compound, symmetry, system, method, remark, result
Sr2MnO3Cl (100), P4/nmm, 5.8 Å slab, r²SCAN+rVV10, doubtful: it includes the strain energy of another functional's geometry, surface formation energy 1.12 J/m^2
SrAuSn2, Cmcm, -, DFT (r2SCAN), -, ΔE_f -0.61 eV atom⁻¹
LaGa2Si2 (10-11), P-3m1, 13.0 Å slab, DFT (LDA), -, calculated band gap 0.00 eV
WPbO4, P2_13, "point defect Bi_W, 1 in every 4 substituted", DFT (r2SCAN), -, net spin magnetisation per cell 0.999 μ_B; largest atomic spin magnetic moment 0.250 μ_B
Ni3V2O8, Cmce, "point defect In_Ni (site 2 of 2), 1 in every 6 substituted", PBEsol+DMFT, -, highest long-lived on-site d-electron moment in the paramagnetic (PM) phase 1.842 μ_B; largest instantaneous d-shell magnetic moment 1.891 μ_B
MgB2F8, C2/m, -, DFT (LDA), -, average electron effective mass 0.75 m₀
WAl5, P6_322, "point defect Re_Al (site 3 of 3), 1 in every 30 substituted", r²SCAN+SOC, -, electronic density of states near the Fermi level (within about 0.4 eV) 0.263 states/eV per atom
Cs3VO2S2 (100), Imm2, 9.8 Å slab, hybrid DFT (HSE06), -, calculated lowest direct band-gap energy E_dir 2.994 eV
TaN, P-62m, "(10-10) surface, 16.5 Å film", r²SCAN+rVV10, -, electronic density of states near the Fermi level (within about 0.2 eV) 0.222 states/eV per atom
RbMgBO3, P213, "neutral Mg vacancy, 24-atom cell, from the pure elements", DFT-PBEsol, -, formation energy 8.47 eV
BaP3, C2/m, "point defect Sn_P (3-fold site), 1 in every 24 substituted", DD-r²SCANH, -, calculated largest energy gap near the Fermi level 0.717 eV; calculated gap between the highest occupied and lowest unoccupied levels 0.000 eV
Zr4RhGe, I422, -, r²SCAN+SOC, -, electronic density of states near the Fermi level (within about 0.2 eV) 0.919 states/eV per atom
Hf2ZrN2, R3m, "H substituting for N (next to 3 Hf and 3 Zr), 1 in 14", DFT-PBEsol, -, substitution energy 3.28 eV
La2Rh2In, P4/mbm, -, PBEsol+DMFT, -, highest long-lived on-site d-electron moment in the paramagnetic (PM) phase 0.045 μ_B; largest instantaneous d-shell magnetic moment 1.173 μ_B; quasiparticle mass renormalization 1.060
AgHg2AlS4, I-42m, "(100) surface, 5.8 Å film", DFT (LDA), -, ionization potential 6.32 eV
CrPt5, Cmmm, -, DFT-PBEsol, -, "polycrystalline longitudinal sound velocity 4.526 km s⁻¹; speed of sound (shear waves, polycrystal) 2.253 km s⁻¹; elastic-constant Debye temperature T_D 308.0 K"
LaPdCuSn2, P21/m, "(100) surface, 9.1 Å film", DFT-PBEsol, -, workfunction 4.16 eV
W4Mo3, C2/m, -, hybrid DFT (HSE06), -, electronic density of states near the Fermi level (within about 0.4 eV) 0.388 states/eV per atom
Ti5In, -, "(010) film, about 12 Å thick", rMS-RPBEl, -, electronic density of states near the Fermi level (within about 0.2 eV) 1.538 states/eV per atom
TiAuAl, F-43m, -, r²SCAN+SOC, -, calculated lowest direct band-gap energy E_dir 0.824 eV
Sc7GaN8, C2/m, "neutral Sc vacancy (site 4 of 4), 32-atom cell, from the pure elements", r²SCAN+rVV10, doubtful: it includes the strain energy of another functional's geometry, formation energy 10.07 eV
Ca2Pd3AgSb4, C222, "Co substituting for Pd (5-fold site), 1 in 9", DFT (r2SCAN), -, substitution energy 0.96 eV
Cs3NbO8, I-42m, "neutral point defect V_O (site 1 of 2), vs. pure elements, 24 atoms/cell", SevenNet-l3i5 (machine-learned potential), -, formation energy -0.23 eV
beta-MgMoO4, -, "point defect Ti_Mo (site 1 of 2), 1 in every 4 substituted", DFT (r2SCAN), -, net spin magnetisation per cell 2 μ_B; largest atomic spin magnetic moment 0.668 μ_B